Simulation summary

2H-SnS2 [P-3m1], sheet, 4 layers | PET-MAD-S 1.6+D3(BJ) (machine-learned potential) | cleavage energy: 0.31 J/m2
Pt2GeSi [Pmn21] | PBEsol | density of states within about 0.2 eV of the Fermi level: 0.235 states/eV per atom
orthorhombic ordered Ta0.25Nb0.75O2 [#65] | PBE | volume: 11.9 Å³/atom
Al2S3 [R-3c], (0001) surface, 5.4 Å film | optB86b-vdW | ionization energy: 6.07 eV
rhombohedral CrAsBr [#160], neutral interstitial carbon, 24-atom cell, from the pure elements | PBE (remark: doubtful: it includes the strain energy of another functional's geometry) | formation energy: 1.99 eV
orthorhombic HfZrCN(100) slab [#31], 4.8 Å film | PBE | density of states within about 0.2 eV of the Fermi level: 0.586 states/eV per atom
KO3Br [R3m], (11-20) surface, 12.1 Å film | vdW-DF-cx | ionization energy: 6.64 eV
monoclinic Li2MnO2F(010) slab [#9], 8.7 Å film | LDA+U | ionization energy: 4.75 eV